- H-terminated Si(100)-(2×1) (one H per dimer atom), surface Si atom (bonded to 3 Si, and to Ni of the adsorbate; 0.1 Å below the adsorbate-free surface's top heavy atom) beside the adsorbed product of the step Si-H* + Ni(acac)2 → Si-Ni(acac)* + Hacac, adsorbed at an areal density of 0.85/nm²: r²SCAN+rVV10 (remark: the product may have lower forms) shortest bond length Si-Si 2.33 Å, longest bond length Si-Si 2.44 Å, bond length Si-Ni (to the adsorbate) 2.11 Å